First-principles data

Task: estimate the DD-PBE0 on HSE06 geometries result for a chromium substitutional on gallium (CrGa) in wurtzite GaN (charge 0, spin 3/2, about C1 symmetry, nucleus: Cr with 4 N at 1.95 to 1.99 Å, part of the defect and with the most spin).
Answer: spin density integrated over the atom's Voronoi cell 2.790 electrons

Task: estimate the r2SCAN+rVV10 result for tetrakis(ethylmethylamido)hafnium adsorbed on dried a-SiO$_{2}$ with strained, exposed Si sites and 1.4 free OH/nm² (1.45 nm² supercell) (remark: one patch of a glass that a learned potential made; the slab has a lower form).
Answer: minimum Hf(molecule)–O(surface) distance 2.05 Å, minimum N(molecule)–Si(surface) distance 1.84 Å, percentage elongation of the most stretched Hf-N bond of the adsorbate 17 % and total Bader charge of the adsorbed molecule 0.02 e

Task: estimate the r2SCAN with a full core hole result for an O atom (of a hydroxyl; neighbours Ga at 2.00 Å (which has 4 O), Zn at 2.04 Å (4 O), Zn at 2.10 Å (4 O); H at 0.983 Å; 0.98 Å from the defect) at interstitial H (charge +1; as a hydroxyl; nearest metals Ga at 2.4 Å, Zn at 2.4 Å, Zn at 2.6 Å, Zn at 2.9 Å and Zn at 3.2 Å) in melt-quenched amorphous InGaZnO$_{4}$ (quench rate 270 K/ps) (remark: such values missed their lab check; a learned potential made the glass).
Answer: O K-edge absorption onset shift relative to the same atom without the defect 2.56 eV and O K-edge absorption centroid shift relative to the same atom without the defect 1.06 eV

Q: What does DFT-r2SCAN give for Zr segregant at the Ti-terminated Cu(111)/TiN(111) coincidence interface (one impurity atom per 0.66 nm², near-coincidence match of 4:3 surface cells, in-plane rotation 30°, misfit accommodated by straining TiN -2.4% and -2.4%) (remark: not checked against measurements; an idealized interface, with no sites tried inside the TiN)?
A: The minimum segregation energy over all sites, relative to a substitutional site in bulk Cu (negative if bound) is -0.15 eV.

Task: estimate the DFT-HSE06 result for interstitial rhodium (Rh$_\text{i}$) in beta-Si$_{3}$N$_{4}$ (P6$_{3}$/m, no. 176) (most favourable atomic arrangement for each defect charge) (remark: the supercell may bias an open shell's anisotropy; not checked against measurements).
Answer: CTL (+1/0) referenced to the valence band edge, cell volume changed hydrostatically by -1.5% 3.124 eV, CTL (+1/0) referenced to the valence band edge, cell volume changed hydrostatically by +1.5% 3.119 eV, ε(+1/0) − E$_{VBM}$ at -2% biaxial (001) strain 3.056 eV, ε(+1/0) − E$_{VBM}$ at +2% biaxial (001) strain 3.167 eV and defect level E(+1/0) − E$_{v}$ in the most stable orientation, uniaxially stressed along [100] to +1% strain 3.090 eV

Q: What does binary-encounter-Bethe (BEB) theory on Hartree-Fock orbitals with an ωB97M-V threshold give for gaseous Ru(dmbd)(CO) (name: carbonyl(2,3-dimethylbutadiene)ruthenium) (remark: not checked against measurements; Hartree-Fock's electronic state may differ from DFT's)?
A: The Maxwellian EII rate coefficient at kT_e = 2 eV is 1.1e-15 m³/s, the Maxwellian EII rate coefficient at kT_e = 3 eV is 6.4e-15 m³/s, the Maxwellian EII rate coefficient at kT_e = 5 eV is 3.5e-14 m³/s and the Maxwellian EII rate coefficient at kT_e = 10 eV is 1.7e-13 m³/s.

Q: What does r2SCAN-D4//ωB97X-D3(BJ) give for the gas-phase ion-pair formation e⁻ + SnMeEt → SnEt⁺ + CH3⁻ + e⁻ (remark: not checked against measurements)?
A: The thermochemical threshold at 0 K is 9.09 eV.

Q: What does r2SCAN+rVV10 give for polar orthorhombic (Pca21) ZrO2 with Nd on 6.25% of the cation sites and compensating vacancies on 1.56% of the O sites (stress-free, one quasi-random Zr30Nd2O63 cell, uniform polarization reversal through the tetragonal structure) (remark: this method missed its lab check; real films switch at far lower fields)?
A: The intrinsic coercive field for forward switching, from the steepest slope of the energy path is 7.9 MV/cm and the intrinsic coercive field from the maximum slope of the switching path, backward is 4.4 MV/cm.

Task: estimate the DLPNO-CCSD(T)/CBS//B3LYP-D4 plus ωB97M-V/SMD solvation result for the conversion of HF and GeH$_{2}$F(GeH$_{3}$) to GeH$_{2}$F$_{2}$ and GeH$_{4}$ in an aqueous medium (un-ionized molecules at 1 M in pure water, without explicit solvation) (remark: checked against only a few measurements; the continuum hydrates HF too weakly).
Answer: Gibbs free energy of reaction at 25 °C -32.7 kJ/mol

Task: estimate the ωB97M-V without VV10//ωB97X-D3(BJ) result for gaseous ScH(vinyl)2 (name: hydridodivinylscandium) (remark: not checked against measurements).
Answer: static isotropic electronic polarizability α$_{iso}$ 12.8 Å³

Task: estimate the ωB97M-V//ωB97X-D3(BJ) result for the gas-phase oxidative addition Co(CO)3 + H2O → CoH(OH)(CO)3 (remark: this method missed its lab check on activation energies).
Answer: ΔH‡ (298 K, doublet path, vs. separated reactants) 98.4 kJ/mol

Task: estimate the rev-vdW-DF2 result for a pseudomorphic Ir overlayer on Rh(111) (remark: the same calculation in r2SCAN+rVV10 missed its lab check on wetting).
Answer: incremental formation energy per atom of layer 1 vs. unstrained bulk metal (negative values indicate wetting) 0.04 eV, ΔE per atom for adding monolayer 2 from unstrained bulk metal 0.03 eV, ΔE per atom for adding monolayer 3 from unstrained bulk metal 0.00 eV, Δγ for the first monolayer, bulk-metal reference 0.10 J/m^2, energy released per atom on forming the first monolayer from free gas-phase atoms (positive if exothermic) 7.67 eV and energy of the substrate-capped first monolayer relative to the uncapped overlayer, per film atom -0.07 eV

Task: estimate the LAK on r2SCAN geometries result for a Zn atom (neighbours O at 1.89, 1.96, 2.06 and 2.15 Å; nearest metal Zn at 2.69 Å; 4.09 Å from the defect) at interstitial H (charge 0; as H on metal; nearest metals Zn at 1.6 Å, Zn at 1.7 Å, Zn at 2.6 Å, Zn at 2.7 Å and Ga at 3.3 Å) in amorphous Ga-Zn oxide (Ga:Zn = 1:5) (remark: a learned potential made the glass; the structure isn't a minimum in HSE06; the isotropic part lacks core polarization; this form is never the stable one in HSE06).
Answer: zinc-67 isotropic hyperfine constant -10.8 MHz, ⁶⁷Zn hyperfine coupling A$_{xx}$ (smallest-magnitude principal value) -8.3 MHz, zinc-67 principal hyperfine parameter A of intermediate magnitude -9.4 MHz and ⁶⁷Zn hyperfine tensor eigenvalue of greatest magnitude -14.6 MHz

Q: What does ωB97M-V/C-PCM//B3LYP-D4 give for Si-O bond breaking by HF$_{2}$⁻ in the water-solvated Si(CH$_{3}$)$_{3}$-OH cluster model of a low-permittivity organosilicate (explicit solvation by 3 extra waters, 1 molar etchant, direct channel, not via an adduct) (remark: this method missed its lab check; the change with temperature is unreliable)?
A: The lg(k/s⁻¹) per bond from Eyring theory at 80 °C and c(etchant) = 1 mol/L is -2.5.

Q: What does LAK on r2SCAN geometries give for an O atom (neighbours Ga at 1.93 Å (which has 3 O), Ga at 1.96 Å (4 O), Zn at 1.99 Å (4 O), In at 2.26 Å (5 O); 2.81 Å from the defect) at an O vacancy holding one H (charge +1; as H on metal; the missing O was bonded to 1 In, 1 Ga and 2 Zn; nearest metals Ga at 1.7 Å, Zn at 2.1 Å, In at 2.5 Å, Zn at 2.8 Å and Zn at 3.5 Å) in amorphous InGaZnO_x (In/Ga/Zn molar ratio 4/2/3) (remark: such values missed their lab check; a learned potential made the glass)?
A: The C_Q (e²qQ/h) of ¹⁷O is 3.86 MHz and the quadrupole asymmetry parameter η is 0.71.

Task: estimate the r2SCAN+rVV10 result for a polar orthorhombic ZrO$_{2}$(111) thin film (space group Pca2_1) with silicon-terminated NiSi$_{2}$(111) top and bottom electrodes shorted together (6 cation planes thick, fluorite-type NiSi2 strained to fit the film, abrupt single-domain model, polarization counted from cubic fluorite, at the interface that the polarization points toward) (remark: not checked against measurements; the electrode is strained by up to 5.6%).
Answer: interlayer spacing between the last cation layer of the film and the first electrode layer 2.47 Å, buckling of the first electrode layer 0.09 Å, electrode Bader charge (half nearest the interface) 0.58 e/nm², mean O Bader charge (outermost O sites of the film) -1.42 e and maximum height of the film's O atoms above its outermost cation plane 0.98 Å

Q: What does DFT-r2SCAN give for an In atom (neighbours O at 2.09, 2.20, 2.21, 2.21, 2.25 and 2.27 Å; nearest metal Zn at 3.03 Å; 3.64 Å from the defect) at an O vacancy (charge +1; the missing O was bonded to 2 In and 2 Zn; nearest metals Zn at 2.0 Å, In at 2.0 Å, In at 2.4 Å, Zn at 2.8 Å and In at 3.4 Å) in amorphous InGaZnO_x (In/Ga/Zn molar ratio 2/1/3) (remark: a learned potential made the glass; it may ionize in a larger cell; this form is never the stable one in HSE06)?
A: The spin-up minus spin-down s-electron count in the atomic PAW sphere is 0.004 electrons, the p-electron spin moment of the atom within its PAW sphere is 0.000 electrons and the local d spin magnetization in the PAW sphere is 0.000 electrons.

Q: What does r2SCAN+rVV10 give for the reaction Si-O + H2O → Si-OH + H-O of one molecule with one Si-O bond in La$_{2}$Si$_{2}$O$_{7}$ in non-crystalline form (attack at Si with 4 O nearest neighbors, breaking a typical 1.64 Å bond to O, which has 1 Si and 2 La neighbors and bond angles of 95° and 118° with that bond) (remark: not checked against measurements; a learned potential made the glass; other bonds change too; the search is unsure in glasses with a metal)?
A: The reactant complex energy with respect to the isolated molecule and the empty glass is -0.36 eV.

Q: What does harmonic transition-state theory on optB88-vdW//rev-vdW-DF2 give for the reaction Mo(CH3NCH2)(N(CH3)2)* → Mo(N(CH3)2)* + CH3NCH2* on Mo(110) (remark: the same calculation in rev-vdW-DF2 missed its lab check on barriers)?
A: The log10(k$_{f}$/s⁻¹) at 200 °C is 2.9, the log10(k$_{f}$/s⁻¹) at 300 °C is 4.7, the log10(k$_{f}$/s⁻¹) at 400 °C is 6.0 and the log10 of the reverse rate constant in s⁻¹ at 300 °C, per site at unit coverages is 8.8.

Task: estimate the PBE0-D3(BJ)//ωB97X-D3(BJ) result for the gas-phase ligand exchange Cu(Me-amd) + Si2H6 → CuH + CH3NC(CH3)N(CH3)SiH2SiH3 (Me-amd: N,N'-dimethylacetamidinate) (remark: not checked against measurements; the saddle lies below the separated products).
Answer: ΔH‡ (298 K, singlet path, vs. separated reactants) -84.5 kJ/mol

Q: What does ωB97X-D3(BJ) give for the gas-phase protolysis MoH2Cp2 + N2H4 → MoH2(NH2NH)Cp + CpH?
A: The entropy change from separated reactants to the transition state on the singlet potential energy surface at 298 K and 1 bar is -164.3 J/(mol K) and the ΔZPVE from the separated reactants to the singlet TS is -9.4 kJ/mol.

Task: estimate the r2SCAN+rVV10 result for the band of the O-H stretch of hydrogen-bonded OH bonded to two Al and Hf (2 modes per cell) at the reacting site after the step O-H* + Hf(MeCp)2Me(OMe) → O-Hf(MeCp)2(OMe)* + CH4 on hydroxylated α-Al$_{2}$O$_{3}$(0001) with a bridging OH density of 15.3 nm⁻² (cell area 1.4 nm²) (remark: the product may have lower forms).
Answer: mean internuclear distance r of the bonds taking part in the stretch 0.981 Å, interatomic force constant along the bond axis, from the Cartesian Hessian 40.6 eV/Å² and d(H···O) 1.98 Å

Q: What does r2SCAN-D4//ωB97X-D3(BJ) give for electron-impact cracking of MoCl$_{2}$I gas to MoClI⁺ + Cl + 2e⁻ (remark: not checked against measurements)?
A: The thermochemical threshold at 0 K is 12.24 eV.

Q: What does PBEsol on HSE06 geometries give for C on O's site with added H (charge -1; 1.6 Å into the amorphous InGaZn4O7 from the interface; nearest its centre are C at 0.5 Å, H at 0.5 Å and Zn at 2.0 Å) in a stack of a-Al$_{2}$O$_{3}$-coated a-InGaZn$_{4}$O$_{7}$ (remark: atoms' shifts narrowly missed their lab check; one small model of the interface; a lower structure may be missing)?
A: The Al 2p ΔBE due to the defect (initial state, single atom, r = 2.9 Å from the defect centre) is -0.18 eV, the O 1s ΔBE due to the defect (initial state, single atom, r = 3.0 Å from the defect centre) is -0.19 eV, the Zn 2p ΔBE due to the defect (initial state, single atom, r = 3.2 Å from the defect centre) is -0.11 eV, the O 1s ΔBE due to the defect (initial state, single atom, r = 3.2 Å from the defect centre) is -0.37 eV, the defect-induced initial-state O 1s binding-energy shift for one atom 3.3 Å from the defect center (lower-valued of 2 site types at that distance) is -0.44 eV and the mean initial-state O 1s core-electron binding energy shift (ΔCEBE) induced by the defect on 2 atoms lying 3.3 Å from its centre, the higher in value of 2 classes at that radius is -0.35 eV.